Calculated properties

crystal; symmetry; theory; result
Fe3Rh4Zn; Pmmm; r2SCAN meta-GGA; "second-order elastic constant C44 73.7 GPa; second-order elastic constant C55 124 GPa; second-order elastic constant C66 120 GPa"
monoclinic KTl2NpCl8 (potassium thallium neptunium chloride); P2/m; r²SCAN+rVV10; "average K Bader charge 0.87 e; average Tl Bader charge 0.89 e; average Np Bader charge 2.33 e; average Cl Bader charge -0.62 e"
Ba10Bi4O3; I4/mmm; r²SCAN+rVV10; "absorptive part of the interband relative permittivity at 3 eV 8.9; absorptive part of the interband relative permittivity at 5 eV 5.6"
monoclinic YTiIrO6 (yttrium titanium iridium oxide); C2/c; r2SCAN meta-GGA; "me* along b 4.5 mₑ; electron effective mass along the a axis 5.1 mₑ"